Simulation summary

| formula | system | functional | remark | result |
|---|---|---|---|---|
| amorphous In-Ga-Zn-O (In:Ga:Zn = 2:1:3) | O atom (bonded to 2 In and 2 Zn; 2.57 Å from the defect) at interstitial H (charge -1; as H on metal; nearest metals Zn at 1.7 Å, Zn at 1.7 Å, Zn at 2.5 Å, Zn at 2.7 Å and In at 3.0 Å) | HSE06 on r2SCAN geometries | such values missed their lab check; a learned potential made the glass; usually not the lowest form at this charge; includes a lasting rearrangement of the glass | C_Q(¹⁷O) 2.96 MHz |
| amorphous In-Zn oxide (In:Zn = 1:2) | O atom (bonded to 1 In and 3 Zn; 3.81 Å from the defect) at an O vacancy with one H 2.9 Å away (charge -1; as H on metal; the missing O was bonded to 4 Zn; the metals nearest to the vacant site are Zn at 1.5 Å, Zn at 1.6 Å, Zn at 1.8 Å, Zn at 2.3 Å and Zn at 3.2 Å) | DFT (r2SCAN) | such values missed their lab check; a learned potential made the glass; it may ionize in a larger cell; metals trap two of the electrons, and in HSE06 such forms are almost never as stable as charge +1; the sign means little, as η is near 1 | C_Q(¹⁷O) 2.69 MHz; electric-field-gradient (EFG) asymmetry η 0.91 |